{"formula": "tetragonal KScCo2O6 (potassium scandium cobalt oxide)", "sg": "P4/mmm", "xc": "DFT (PBEsol)", "average volume per atom [Å³ per atom]": 10.1}
{"formula": "tetragonal W3ReO12 (tungsten rhenium oxide)", "sg": "P4/mmm", "xc": "LAK", "average volume per atom [Å³ per atom]": 13.8}
{"formula": "tetragonal LaYAl2O6 (lanthanum yttrium aluminum oxide)", "sg": "I-42m", "case": "uniaxial strain ε = -3.6% along [100]", "xc": "DFT (PBEsol)", "average volume per atom [Å³ per atom]": 10.2}
{"formula": "tetragonal VFeN2 (vanadium iron nitride)", "sg": "P-4m2", "case": "uniaxial strain ε = -1% along [100]", "xc": "MACE-MPA-0 (machine-learned potential)", "average volume per atom [Å³ per atom]": 9.8}
{"formula": "rhombohedral ordered W0.75Mo0.25", "sg": "R-3m", "case": "+2% biaxial strain parallel to (0001)", "xc": "EAM (force field)", "average volume per atom [Å³ per atom]": 16.3}
{"formula": "Sn5S4Se", "sg": "Immm", "xc": "PET-MAD-S 1.6 (machine-learned potential)", "average volume per atom [Å³ per atom]": 25.3}
{"formula": "orthorhombic SnWO5 (tin tungsten oxide)", "sg": "Pmn21", "case": "-1% biaxial strain parallel to (001)", "xc": "DFT (PBE)", "average volume per atom [Å³ per atom]": 14.4}
{"formula": "monoclinic CrFe3V4O16 (chromium iron vanadium oxide)", "sg": "C2", "xc": "PBE+U", "average volume per atom [Å³ per atom]": 12.6}